DFT results

When TaNbN2 (Imm2) (-3% biaxial strain in the (100) plane, other dimensions held) is calculated with PET-OMAD-S (machine-learned potential), the energy relative to the unstrained cell is 50.62 meV/atom and the mean in-plane stress, positive in tension is -27.43 GPa. We ran PET-OMAD-S+D3(BJ) (machine-learned potential) on rhombohedral BiSbSeTe₂ (R3m) (under biaxial strain of -0.75% in the (0001) plane) and found that its energy relative to the unstrained cell is 0.575 meV/atom and its mean in-plane stress, positive in tension is -0.421 GPa. We ran PET-OMat-S (machine-learned potential) on open-framework silicon (Si24) (-2.25% biaxial strain in (001), no Poisson relaxation) and found that its energy relative to the unstrained cell is 14.62 meV/atom and its mean in-plane stress, positive in tension is -4.936 GPa. When tetragonal Zr₂Hf₅C₇ (I4/mmm) (under biaxial strain of -2% in the (001) plane) is calculated with PET-OMAD-S (machine-learned potential), the energy relative to the unstrained cell is 18.10 meV/atom and the mean in-plane stress, positive in tension is -12.45 GPa. When tetragonal CdLi₂SiSe₄ (I4̄) (+2.4% biaxial strain in (001), no Poisson relaxation) is calculated with PET-OMat-S (machine-learned potential), the energy relative to the unstrained cell is 5.891 meV/atom and the mean in-plane stress, positive in tension is 1.493 GPa. When Sc3CoBC3 (Cm) (+1.5% uniaxial strain along [100]) is calculated with PET-OMat-S (machine-learned potential), the energy relative to the unstrained cell is 1.936 meV/atom and the uniaxial stress, positive in tension is 3.601 GPa. When tetragonal HgBr (mercury(I) bromide) (I4/mmm) (-0.8% uniaxial strain parallel to [100]) is calculated with r2SCAN+D3(BJ), the energy relative to the unstrained cell is 0.011 meV/atom and the uniaxial stress, positive in tension is -0.009 GPa. We ran DFT (PBE) on rhombohedral AlGaIn₂Se₆ (R3) (+2% uniaxial strain parallel to [0001]) and found that its energy relative to the unstrained cell is 2.343 meV/atom and its uniaxial stress, positive in tension is 1.598 GPa. We ran DFT (PBEsol) on rhombohedral HgCdSeTe (R3m) (-0.5% uniaxial strain parallel to [0001]) and found that its energy relative to the unstrained cell is 0.155 meV/atom and its uniaxial stress, positive in tension is -0.271 GPa. When A15 Zr3Au (Pm-3n) (+1% biaxial strain in the (110) plane) is calculated with EAM (force field), the energy relative to the unstrained cell is 1.038 meV/atom and the mean in-plane stress, positive in tension is 0.708 GPa. When orthorhombic TiWO₄ (Cmmm) (under biaxial strain of -1% in the (010) plane) is calculated with PET-OMat-S (machine-learned potential) (remark: doubtful: it relaxed to a cell whose proportions differ from the given one's by over 8%), the energy relative to the unstrained cell is 3.283 meV/atom and the mean in-plane stress, positive in tension is -4.779 GPa. When monoclinic ZnCoO₂ (Cm) (under biaxial strain of -1% in the (001) plane) is calculated with rigid-ion Morse (force field), the energy relative to the unstrained cell is 1.192 meV/atom and the mean in-plane stress, positive in tension is -1.636 GPa.